Computed values

Within DFT (PBEsol), titanium monosilicide in Cmmm ((010) plane strained biaxially by +1%) is found to have a lowest q = 0 optical phonon frequency ν_opt (minus sign if imaginary) of 155.9 cm-1. anti-CdCl2-type Cs2O in R-3m was studied in PET-MAD-S 1.6 (machine-learned potential) (remark: doubtful: it relaxed to a cell whose proportions differ from the given one's by over 8%), where its lowest q = 0 optical phonon frequency ν_opt (minus sign if imaginary) equals 54.04 cm-1. scandium copper gallium oxide (ScCu₂GaO₄) in P3̄m1 ((0001) biaxial strain, ε_∥ = +3%, ε_⊥ = 0) was studied in DFT (r2SCAN), where its lowest q = 0 optical phonon frequency ν_opt (minus sign if imaginary) equals 56.60 cm-1. Within DFT (PBEsol), CdBe4SSe4 in Imm2 is found to have a lowest q = 0 optical phonon frequency ν_opt (minus sign if imaginary) of 52.71 cm-1, a mean high-frequency relative permittivity of 6.304 and a directionally averaged long-wavelength refractive index of 2.511. Within PET-MAD-S 1.6 (machine-learned potential), TaMo6 in Fmmm is found to have a lowest q = 0 optical phonon frequency ν_opt (minus sign if imaginary) of 58.83 cm-1. cobalt(II) selenide in P6₃/mmc was studied in DFT (PBE), where its lowest q = 0 optical phonon frequency ν_opt (minus sign if imaginary) equals 90.26 cm-1. Within DFT (PBEsol), SnGe₂O₃ in I4/mmm is found to have a lowest q = 0 optical phonon frequency ν_opt (minus sign if imaginary) of -531.2 cm-1. 4H-germanium in P6₃/mmc ((0001) plane strained biaxially by -1.2%) was studied in Tersoff (force field), where its lowest q = 0 optical phonon frequency ν_opt (minus sign if imaginary) equals 76.98 cm-1. Within DFT (PBE), CuAlTe2 in I-42d (-1.2% uniaxial strain along [110]) is found to have a lowest q = 0 optical phonon frequency ν_opt (minus sign if imaginary) of 57.09 cm-1. Within PET-OMat-S (machine-learned potential), Pb₆S₃Se₂Te in P2/m is found to have a lowest q = 0 optical phonon frequency ν_opt (minus sign if imaginary) of -58.86 cm-1. Within TPSS, the Ru-Al compound RuAl₂ in I4/mmm (P = 15 GPa) is found to have a lowest q = 0 optical phonon frequency ν_opt (minus sign if imaginary) of 297.9 cm-1. Within PET-MAD-S 1.6 (machine-learned potential), thallium cadmium titanium telluride (Tl₂CdTiTe₄) in I4̄2m is found to have a lowest q = 0 optical phonon frequency ν_opt (minus sign if imaginary) of 12.31 cm-1. the Ni-Cu-Al compound NiCuAl₂ in P4/mmm (uniaxial strain ε = +2% along [001]) was studied in DFT (r2SCAN), where its lowest q = 0 optical phonon frequency ν_opt (minus sign if imaginary) equals 153.6 cm-1. Within PET-OMat-S (machine-learned potential), SrAgOF in P4/nmm (P = 4 GPa) is found to have a lowest q = 0 optical phonon frequency ν_opt (minus sign if imaginary) of -117.5 cm-1. the Zn-Ag-Sn compound ZnAg₂Sn in Fm3̄m was studied in PET-MAD-S 1.6 (machine-learned potential), where its lowest q = 0 optical phonon frequency ν_opt (minus sign if imaginary) equals 68.84 cm-1. Within MACE-MPA-0 (machine-learned potential), the Fe-Mn-Ni compound Fe₂MnNi₉ in Cmmm is found to have a lowest q = 0 optical phonon frequency ν_opt (minus sign if imaginary) of 114.2 cm-1. barium titanium niobium oxide (Ba₂TiNbO₆) in P4/mmm was studied in MACE-MPA-0 (machine-learned potential), where its lowest q = 0 optical phonon frequency ν_opt (minus sign if imaginary) equals -98.31 cm-1. Within DFT (PBE), CuPt-ordered GaAlAs₂ (uniaxial strain ε = -3% along [11̄00]) is found to have a lowest q = 0 optical phonon frequency ν_opt (minus sign if imaginary) of 63.48 cm-1. Within GFN1-xTB (tight binding), fluorite-type cobalt disilicide ((110) plane strained biaxially by +1.6%) is found to have a lowest q = 0 optical phonon frequency ν_opt (minus sign if imaginary) of 292.6 cm-1. Within MACE-MPA-0 (machine-learned potential), platinum antimonide (PtSb) in P6₃/mmc (at the lattice parameters of PtBi) is found to have a lowest q = 0 optical phonon frequency ν_opt (minus sign if imaginary) of 26.15 cm-1. wurtzite silicon carbide ((112̄0) plane strained biaxially by +2%) was studied in GFN1-xTB (tight binding), where its lowest q = 0 optical phonon frequency ν_opt (minus sign if imaginary) equals 236.1 cm-1. Within SevenNet-0 (machine-learned potential), ZnIn₄GeN₆ in Cm is found to have a lowest q = 0 optical phonon frequency ν_opt (minus sign if imaginary) of 89.24 cm-1. Within DFT (PBE), alpha-zirconium is found to have a lowest q = 0 optical phonon frequency ν_opt (minus sign if imaginary) of 76.43 cm-1. A two-dimensional crystal of gallium selenide (in-plane ε_xx = ε_yy = +1.2%) was studied in AM05, where its lowest q = 0 optical phonon frequency ν_opt (minus sign if imaginary) equals 52.45 cm-1. Within PBE+D3(BJ), gallium(II) sulfide in R3̄m (under uniaxial strain of -3% in the [11̄00] direction, other dimensions fixed) is found to have a lowest q = 0 optical phonon frequency ν_opt (minus sign if imaginary) of 69.48 cm-1. YRuBi in F-43m was studied in vdW-DF2, where its lowest q = 0 optical phonon frequency ν_opt (minus sign if imaginary) equals 91.91 cm-1. molybdenum chromium sulfide (MoCrS₄) in P6̄m2 ((0001) biaxial strain, ε_∥ = +2.4%, ε_⊥ = 0) was studied in r2SCAN+rVV10, where its lowest q = 0 optical phonon frequency ν_opt (minus sign if imaginary) equals 29.60 cm-1. Within GFN1-xTB (tight binding), SiGe in R3̄m ((112̄0) plane strained biaxially by -1.5%) is found to have a lowest q = 0 optical phonon frequency ν_opt (minus sign if imaginary) of 60.67 cm-1. Within DFT (PBE), CaSrGe₂O₆ in P4/mmm is found to have a lowest q = 0 optical phonon frequency ν_opt (minus sign if imaginary) of 87.01 cm-1. wurtzite cadmium sulfide in P6₃mc ((0001) plane strained biaxially by +2.4%) was studied in DFT (PBEsol), where its lowest q = 0 optical phonon frequency ν_opt (minus sign if imaginary) equals 42.87 cm-1. Within DFT (PBEsol), the Li-Ba-Bi compound LiBaBi in P6̄m2 is found to have a lowest q = 0 optical phonon frequency ν_opt (minus sign if imaginary) of 62.93 cm-1. Cd6S5Te in P3m1 was studied in DFT (PBEsol), where its lowest q = 0 optical phonon frequency ν_opt (minus sign if imaginary) equals 22.63 cm-1.